Calculated properties

When the removal of one surface atom as MgBr2(g) on surface obtained from hydroxylated MgO(111) (13.1 bridging OH per nm²) by 9.8 OH-to-Br substitutions per nm² (0.92 nm² supercell) is calculated with r2SCAN+rVV10 (remark: not checked against measurements; a rebuilt layer, which a real surface needn't reach; an upper bound), the ΔE_removal at the most favorable site found, with any ligands drawn from the surface is 2.03 eV.

We ran RPBE//r2SCAN+rVV10 on the removal of one surface atom as SiCl4(g) on reconstruction of the clean β-phase Si₃N₄ (0001) face, decorated with 5.3 chlorine adatoms per nm² (1.50 nm² supercell) (remark: not checked against measurements; a rebuilt layer, which a real surface needn't reach; an upper bound) and found that its ΔE_removal at the most favorable site found, with any ligands drawn from the surface is 5.49 eV.